First-principles data

AlBiO₃ in R3, rhombohedral
functional: GGA-PBE
D_calc: 7.489 g/cm3
mean NN distance: 2.040 Å
cell length a: 5.583 Å
lattice parameter c: 13.99 Å
expt.: AlBiO3 (perovskite, R3c): density 8.201 g/cm³ (from unit-cell volume)

WS₃ in P4/nmm, tetragonal
functional: GGA-PBE
D_calc: 3.469 g/cm3
mean NN distance: 2.227 Å
cell length a: 6.368 Å
lattice parameter c: 6.611 Å
first-shell ⟨d⟩ at the S site: 2.287 Å

MnCuTe₂ in R3̄m, rhombohedral
functional: GGA-PBE
D_calc: 6.997 g/cm3
mean NN distance: 2.802 Å
cell length a: 3.958 Å
lattice parameter c: 19.61 Å
avg. NN distance at the Te site (6 neighbors): 2.809 Å

Cr₂CuS₄ in C2/m, monoclinic
functional: GGA-PBE
remark: not the ground state
D_calc: 4.578 g/cm3
mean NN distance: 2.318 Å
cell length a: 12.52 Å
b lattice parameter: 3.356 Å
lattice parameter c: 5.680 Å
lattice parameter β (conventional cell): 115.9 deg

HfCl₃ in P3̄1m, trigonal
functional: PBE+D3(BJ)
D_calc: 5.037 g/cm3
mean NN distance: 2.507 Å
cell length a: 5.993 Å
lattice parameter c: 6.038 Å
avg. NN distance at the Hf site (6 neighbors): 2.507 Å

cubic perovskite SnBaO₃
functional: r²SCAN
D_calc: 7.160 g/cm3
mean NN distance: 2.237 Å
cell length a: 4.131 Å
avg. NN distance at the Ba site (12 neighbors): 2.921 Å
expt.: density 7.23 g/cm³ (cubic perovskite, calculated from measured lattice constant), a = 4.117 Å (cubic)

SiMoN₂ in P4/mmm, tetragonal
functional: r²SCAN
D_calc: 6.375 g/cm3
mean NN distance: 2.136 Å
cell length a: 3.020 Å
lattice parameter c: 4.341 Å
avg. NN distance at the Si site (6 neighbors): 2.147 Å

Sr2RuO2S2 in I4/mmm
functional: GGA-PBEsol
D_calc: 5.213 g/cm3
mean NN distance: 2.337 Å
cell length a: 4.025 Å
lattice parameter c: 14.64 Å
avg. NN distance at the Ru site (4 neighbors): 2.013 Å